Simulation summary

CdAsP in I212121
functional: PET-OMAD-S (machine-learned potential)
formation energy per atom: -0.05 eV/atom